Calculated properties

The (001) surface of monoclinic titanium(IV) carbonate (Ti(CO3)2) (P2_1/c, No. 14) was studied in r2SCAN+rVV10 (remark: about 0.6 eV less on a face of like energy), where its semilocal electron affinity equals 6.88 eV and its semilocal ionisation energy equals 9.23 eV.
Within r2SCAN+rVV10, the (100) surface of MgZn2S3 (Cmc21) is found to have a semilocal electron affinity of 3.42 eV and a semilocal ionisation energy of 6.67 eV.
The (001) surface of tetragonal lead fluorobromide (PbBrF) (P4/nmm, No. 129) was studied in r2SCAN+rVV10, where its semilocal electron affinity equals 4.24 eV and its semilocal ionisation energy equals 7.21 eV.
Within r2SCAN+rVV10, the (110) surface of monoclinic bismuth dioxide (BiO2) (C2/c, No. 15) is found to have a semilocal electron affinity of 3.85 eV and a semilocal ionisation energy of 5.71 eV.